DFT-r2SCAN run on CuLi₂P₂O₇ (C2/c) finished: NN P–O separation = 1.49 Å, NN Li–O separation = 1.89 Å, NN Cu–O separation = 1.93 Å
DFT-r2SCAN run on Sr3PtO6 (R-3) finished: NN Pt–O separation = 1.96 Å, NN Sr–O separation = 2.46 Å